DFT results

## amorphous InGaZnO4 with a low mass density of 5.53 g cm⁻³, O atom (bonded to 2 In, 1 Ga and 1 Zn at 1.85 to 2.47 Å), melt-quench model no. 3, without defects
HSE06 on r2SCAN geometries results
remark: such values missed their lab check; a learned potential made the glass
¹⁷O NMR quadrupolar coupling parameter C_Q: 5.24 MHz

## In-Ga-Zn oxide (amorphous, 1:1:4 metal atomic ratio), O atom (neighbours Zn at 1.94 Å (which has 4 O), In at 2.07 Å (5 O), In at 2.11 Å (5 O); 2.54 Å from the defect) at interstitial H (charge -1; as H on metal; nearest metals Ga at 1.6 Å, In at 2.2 Å, Zn at 2.5 Å, In at 3.4 Å and Ga at 3.5 Å)
LAK on r2SCAN geometries results
remark: such values missed their lab check; a learned potential made the glass; usually not the lowest form at this charge; includes a lasting rearrangement of the glass
¹⁷O NMR quadrupolar coupling parameter C_Q: 3.50 MHz
quadrupole asymmetry parameter η: 0.67

## amorphous In-Zn oxide (In:Zn = 5:1), O atom (bonded to 4 In; 2.89 Å from the defect) at interstitial H (charge +1; as a hydroxyl; nearest metals In at 2.5 Å, In at 2.6 Å, In at 2.7 Å, In at 2.9 Å and In at 3.0 Å)
HSE06 on r2SCAN geometries results
remark: such values missed their lab check; a learned potential made the glass
¹⁷O NMR quadrupolar coupling parameter C_Q: 3.55 MHz

## In-Ga-Zn oxide (amorphous, 1:1:2 metal atomic ratio), O atom (bonded to 1 In, 1 Ga and 1 Zn; 2.93 Å from the defect) at interstitial H (charge -1; as H on metal; nearest metals Zn at 1.8 Å, In at 1.9 Å, Zn at 2.9 Å, Ga at 3.0 Å and Zn at 3.2 Å)
LAK on r2SCAN geometries results
remark: such values missed their lab check; a learned potential made the glass; usually not the lowest form at this charge
¹⁷O NMR quadrupolar coupling parameter C_Q: 4.87 MHz

## amorphous In-Ga-Zn oxide (In:Ga:Zn = 2:3:1), O atom (bonded to 3 In; 3.34 Å from the defect) at interstitial H (charge -1; as a hydroxyl; nearest metals Zn at 2.4 Å, In at 2.5 Å, In at 2.5 Å, In at 2.6 Å and In at 2.9 Å)
LAK on r2SCAN geometries results
remark: such values missed their lab check; a learned potential made the glass; metals trap two of the electrons, and in HSE06 such forms are almost never as stable as charge +1; includes a lasting rearrangement of the glass
¹⁷O NMR quadrupolar coupling parameter C_Q: -3.93 MHz

## In-Ga-Zn oxide (amorphous, 1:3:2 metal atomic ratio), O atom (bonded to 1 In, 1 Ga and 1 Zn; 3.52 Å from the defect) at interstitial H (charge -1; as a hydroxyl; nearest metals Ga at 2.4 Å, Ga at 2.5 Å, Zn at 2.6 Å, Zn at 2.7 Å and In at 2.8 Å)
DFT (r2SCAN) results
remark: such values missed their lab check; a learned potential made the glass; metals trap two of the electrons, and in HSE06 such forms are almost never as stable as charge +1
¹⁷O NMR quadrupolar coupling parameter C_Q: 4.27 MHz
quadrupole asymmetry parameter η: 0.62

## amorphous Ga-Zn oxide (Ga:Zn = 2:1), O atom (bonded to 2 Ga and 1 Zn; 2.92 Å from the defect) at interstitial H (charge -1; as H on metal; nearest metals Zn at 1.7 Å, Zn at 1.8 Å, Zn at 1.9 Å, Ga at 3.1 Å and Ga at 3.5 Å)
HSE06 on r2SCAN geometries results
remark: such values missed their lab check; a learned potential made the glass; usually not the lowest form at this charge; includes a lasting rearrangement of the glass
¹⁷O NMR quadrupolar coupling parameter C_Q: 4.96 MHz

## amorphous In-Ga-Zn oxide (In:Ga:Zn = 3:1:2), O atom (neighbours Ga at 1.85 Å (which has 3 O), Ga at 1.93 Å (4 O), Zn at 2.02 Å (4 O), Zn at 2.49 Å (5 O); 2.69 Å from the defect) at an O vacancy holding one H (charge +1; as H on metal; the missing O was bonded to 1 In, 1 Ga and 2 Zn; nearest metals Ga at 1.7 Å, In at 2.2 Å, Zn at 2.9 Å, Zn at 3.0 Å and Zn at 3.0 Å)
HSE06 on r2SCAN geometries results
remark: such values missed their lab check; a learned potential made the glass; includes a lasting rearrangement of the glass
¹⁷O NMR quadrupolar coupling parameter C_Q: 4.61 MHz
quadrupole asymmetry parameter η: 0.22

## In-Ga-Zn oxide (amorphous, 1:2:1 metal atomic ratio), O atom (bonded to 2 Ga and 1 Zn; 3.34 Å from the defect) at an O vacancy holding one H (charge -1; as H on metal; the missing O was bonded to 3 In and 1 Ga; nearest metals Ga at 2.3 Å, In at 2.3 Å, In at 2.4 Å, In at 2.5 Å and Zn at 3.1 Å)
DFT (r2SCAN) results
remark: such values missed their lab check; a learned potential made the glass; it may ionize in a larger cell; metals trap two of the electrons, and in HSE06 such forms are almost never as stable as charge +1; includes a lasting rearrangement of the glass
¹⁷O NMR quadrupolar coupling parameter C_Q: 5.34 MHz
quadrupole asymmetry parameter η: 0.65

## In-Ga-Zn oxide (amorphous, 2:2:1 metal atomic ratio), O atom (bonded to 2 In and 1 Ga; 3.13 Å from the defect) at interstitial H (charge -1; as a hydroxyl; nearest metals Zn at 2.4 Å, Zn at 2.5 Å, In at 2.8 Å, In at 2.9 Å and In at 2.9 Å)
HSE06 on r2SCAN geometries results
remark: such values missed their lab check; a learned potential made the glass; metals trap two of the electrons, and in HSE06 such forms are almost never as stable as charge +1; includes a lasting rearrangement of the glass
¹⁷O NMR quadrupolar coupling parameter C_Q: 4.16 MHz

## In-Ga-Zn oxide (amorphous, 1:4:1 metal atomic ratio), O atom (bonded to 3 Ga at 1.85 to 1.89 Å), melt-quench model no. 1, without defects
HSE06 on r2SCAN geometries results
remark: such values missed their lab check; a learned potential made the glass
¹⁷O NMR quadrupolar coupling parameter C_Q: 5.08 MHz

## amorphous In-Ga-Zn oxide (In:Ga:Zn = 4:2:3), O atom (bonded to 2 In and 2 Zn; 3.03 Å from the defect) at an O vacancy holding one H (charge +1; as H on metal; the missing O was bonded to 1 In, 1 Ga and 2 Zn; nearest metals Zn at 1.9 Å, Zn at 2.0 Å, Ga at 2.9 Å, Ga at 3.0 Å and In at 3.7 Å)
HSE06 on r2SCAN geometries results
remark: such values missed their lab check; a learned potential made the glass; includes a lasting rearrangement of the glass
¹⁷O NMR quadrupolar coupling parameter C_Q: 2.84 MHz

## In-Ga-Zn oxide (amorphous, 2:1:2 metal atomic ratio), O atom (bonded to 2 In and 2 Zn; 3.30 Å from the defect) at an O vacancy holding one H (charge -1; as H on metal; the missing O was bonded to 2 In and 2 Zn; nearest metals In at 2.2 Å, In at 2.2 Å, Zn at 2.5 Å, Zn at 2.9 Å and Zn at 3.0 Å)
HSE06 on r2SCAN geometries results
remark: such values missed their lab check; a learned potential made the glass; it may ionize in a larger cell; metals trap two of the electrons, and in HSE06 such forms are almost never as stable as charge +1; includes a lasting rearrangement of the glass
¹⁷O NMR quadrupolar coupling parameter C_Q: 2.43 MHz

## In-Ga-Zn oxide (amorphous, 5:1:3 metal atomic ratio), O atom (bonded to 2 In and 2 Zn at 1.99 to 2.20 Å), melt-quench model no. 3, without defects
HSE06 on r2SCAN geometries results
remark: such values missed their lab check; a learned potential made the glass
¹⁷O NMR quadrupolar coupling parameter C_Q: -1.73 MHz

## In-Ga-Zn oxide (amorphous, 10:1:1 metal atomic ratio), O atom (bonded to 3 In; 3.10 Å from the defect) at interstitial H (charge +1; as a hydroxyl; nearest metals In at 2.5 Å, In at 2.6 Å, Zn at 2.8 Å, In at 3.1 Å and Ga at 3.3 Å)
DFT (r2SCAN) results
remark: such values missed their lab check; a learned potential made the glass
¹⁷O NMR quadrupolar coupling parameter C_Q: 2.31 MHz
quadrupole asymmetry parameter η: 0.65

## In-Ga-Zn oxide (amorphous, 5:1:6 metal atomic ratio), O atom (bonded to 2 In and 2 Zn; 2.87 Å from the defect) at an O vacancy holding two H (charge 0; as two H on metals; the missing O was bonded to 3 In; nearest metals In at 2.0 Å, In at 2.4 Å, In at 2.5 Å, In at 2.6 Å and In at 3.1 Å)
LAK on r2SCAN geometries results
remark: such values missed their lab check; a learned potential made the glass; includes a lasting rearrangement of the glass
¹⁷O NMR quadrupolar coupling parameter C_Q: -1.14 MHz